First-principles data

LaZnInGa2 (Imm2), on the lattice of LaAuInGa2 / DFT-r2SCAN / resistivity at 300 K 27.6 μΩ cm